In5AlAs6 [P-1], neutral aluminum self-interstitial (Al_i), cell size N_atoms = 36 | r2SCAN+D3(BJ) | density of states within about 0.4 eV of the Fermi level: 0.373 states/eV per atom
HfPdCu [P4/nmm], neutral H interstitial, 24-atom cell | r²SCAN | density of states within about 0.4 eV of the Fermi level: 0.278 states/eV per atom
RhIn2S4 [Imma], neutral indium vacancy (V_In) (4-fold site), cell size N_atoms = 28 | WC | density of states within about 0.4 eV of the Fermi level: 0.170 states/eV per atom
SrAuP [P-6m2] | HSE03 | density of states within about 0.4 eV of the Fermi level: 0.184 states/eV per atom